Calculated properties

According to DD-PBE0 on HSE06 geometries, the N-Be pair (N_C–Be_Si) in 4H-SiC (4H polytype, charge 0, spin 1/2, on the hexagonal site of C and the hexagonal site of Si, about Cs symmetry, nucleus: Si with 4 C at 1.86 to 1.91 Å, 1.86 Å from the atom with the most spin, mean of 2 alike) has a net spin on the atom (in its Voronoi cell) of 0.008 electrons.

According to PBEsol on HSE06 geometries, the Zr-Y pair (Zr_Hf–Y_Hf) in o-HfO2 (#29) (charge 0, spin 1/2, about C1 symmetry, nucleus: Zr with 7 O at 2.04 to 2.25 Å, part of the defect, 4.38 Å from the atom with the most spin) (remark: the electron may be partly the host's own) has a net spin on the atom (in its Voronoi cell) of 0.000 electrons.

At the r²SCAN on HSE06 geometries level, Nb on C's site in C (Fd-3m) (charge 0, spin 1/2, about D2d symmetry, nucleus: C with 4 C at 1.54 to 1.56 Å, 2.95 Å from the atom with the most spin, mean of 8 alike) shows a net spin on the atom (in its Voronoi cell) of 0.004 electrons.

According to HSE06, the Ge-Fe pair (Ge_Ga–Fe_Ga) in GaN (charge 0, spin 2, about C1 symmetry, nucleus: Fe with 4 N at 2.02 to 2.10 Å, part of the defect and with the most spin) has a net spin on the atom (in its Voronoi cell) of 3.644 electrons, a net s spin on the atom (in its PAW sphere) of 0.022 electrons, a net p spin on the atom (in its PAW sphere) of 0.064 electrons and a net d spin on the atom (in its PAW sphere) of 3.448 electrons.

According to PBEsol on HSE06 geometries, Ni on Si's site in zinc-blende SiGe (F-43m) (an ordered alloy, charge +1, spin 1/2, about C3v symmetry, nucleus: Si with 4 Ge at 2.40 to 2.41 Å, 3.91 Å from the atom with the most spin, mean of 3 alike) (remark: sensitive to the k-mesh) has a net spin on the atom (in its Voronoi cell) of 0.022 electrons.

At the PBEsol on HSE06 geometries level, Cu on Ga's site in zinc-blende GaP (F-43m) (charge 0, spin 1, about C3v symmetry, nucleus: Ga with 4 P at 2.36 to 2.38 Å, 3.81 Å from the atom with the most spin, mean of 6 alike) (remark: sensitive to the k-mesh) shows a net spin on the atom (in its Voronoi cell) of 0.016 electrons.

At the HSE06 level, Ta on Sn's site next to Zn on Sn's site in rutile SnO2 (P42/mnm) (charge 0, spin 1/2, about Cs symmetry, nucleus: Sn with 6 O at 2.00 to 2.17 Å, 2.17 Å from the atom with the most spin) shows a net spin on the atom (in its Voronoi cell) of -0.006 electrons, a net s spin on the atom (in its PAW sphere) of -0.003 electrons, a net p spin on the atom (in its PAW sphere) of -0.007 electrons, a net d spin on the atom (in its PAW sphere) of -0.003 electrons and a net f spin on the atom (in its PAW sphere) of 0.001 electrons.

At the r²SCAN on HSE06 geometries level, Ge on Y's site next to Hf on Y's site in cubic Y2O3 (Ia-3) (charge -1, spin 1/2, on the Y site with 6 O at a mean 2.28 Å and the Y site with 6 O at a mean 2.28 Å, about C1 symmetry, nucleus: O with 1 Hf at 2.05 Å and 2 Y at 2.26 to 2.27 Å, 3.18 Å from the atom with the most spin) shows a net spin on the atom (in its Voronoi cell) of 0.025 electrons.